{"formula": "MnRu₅", "sg": "P6̄2m", "xc": "r2SCAN", "G [GPa]": 166, "Young's modulus [GPa]": 414, "Poisson's ratio (μ)": 0.25, "mass density [g/cc]": 11.6, "B [GPa]": 273, "universal anisotropy index A^U": 0.06}
{"formula": "Ba₃CuO₉Sb₂", "sg": "Cmc2₁", "xc": "r2SCAN", "G [GPa]": 62.3, "Young's modulus [GPa]": 160, "Poisson's ratio (μ)": 0.28, "mass density [g/cc]": 6.79, "B [GPa]": 120, "universal anisotropy index A^U": 0.38}
{"formula": "NiZn₁₃", "sg": "C2/m", "xc": "r2SCAN", "G [GPa]": 41.9, "Young's modulus [GPa]": 110, "Poisson's ratio (μ)": 0.32, "mass density [g/cc]": 7.78, "B [GPa]": 101, "universal anisotropy index A^U": 0.57}
{"formula": "Ga₈RhZr₂", "sg": "P4/mmm", "xc": "r2SCAN", "G [GPa]": 48.4, "Young's modulus [GPa]": 127, "Poisson's ratio (μ)": 0.31, "mass density [g/cc]": 7.52, "B [GPa]": 112, "universal anisotropy index A^U": 0.10}